When HfZr₃Si₄Se₂S₂ (I4mm) is calculated with DFT-r2SCAN, the energy of mixing ΔE_mix (reference states: Zr₂Si₂SeS and Hf₂Si₂SeS, both in space group P4mm) is 0.095 meV atom⁻¹.